DFT results

DFT-r2SCAN gives ScRbHBP$_{2}$O$_{9}$ (P-1, #2) a theoretical band gap E$_{g}$ of 5.55 eV.
DFT-HSE06 predicts that SnTi$_{7}$Pb$_{8}$O$_{32}$ (Fmm2, #42) has a theoretical band gap E$_{g}$ of 2.55 eV.